Crystal & System & Functional & Remark & Result \\
\hline
clean Al(111) & Al atom (bonded to 3 Cl, and to Al of the surface) of intact adsorbed AlCl3, coverage 0.91 per nm² & r2SCAN+rVV10 & - & length of the shortest aluminum–chlorine bond 2.11 Å; longest Al-Cl bond distance 2.24 Å; length of the Al–Al bond to the surface 2.59 Å; z − z(top heavy atom of the adsorbate-free surface) 2.6 Å \\
clean Ir(111) & Al atom (in AlCl2; bonded to 2 Cl, and to 3 Ir of the surface) of the adsorbed product of the step AlCl3 → AlCl2* + Cl*, coverage 0.98 per nm² & r2SCAN+rVV10 & the product may have lower forms & length of the shortest aluminum–chlorine bond 2.09 Å; longest Al-Cl bond distance 2.24 Å; closest Al–Ir contact distance to the surface 2.47 Å; maximum bond length r_max(Al–Ir_surf) 2.98 Å; z − z(top heavy atom of the adsorbate-free surface) 2.1 Å \\
hydroxylated (-111) face of monoclinic-phase HfO2 bearing 2.3 terminal and 2.3 bridging OH groups per square nanometer & Al atom (bonded to 3 Cl, and to 2 O of the surface) of intact adsorbed AlCl3, coverage 0.76 per nm² & r2SCAN+rVV10 & - & length of the shortest aluminum–chlorine bond 2.18 Å; longest Al-Cl bond distance 2.25 Å; closest Al–O contact distance to the surface 1.81 Å; maximum bond length r_max(Al–O_surf) 1.94 Å; z − z(top heavy atom of the adsorbate-free surface) 0.8 Å \\